Simulation summary

[rev-vdW-DF2] clean gold (111) surface, ordered monolayer of the alkyne C6H10 (R-C≡CH → RCC* + ½ H2, R = butyl), 3.92 molecules per nm², 2 per cell (remark: this kind of calculation missed its lab check; such tilts were far too large; without the herringbone reconstruction): mean tilt of the tails from the surface normal = 64 degrees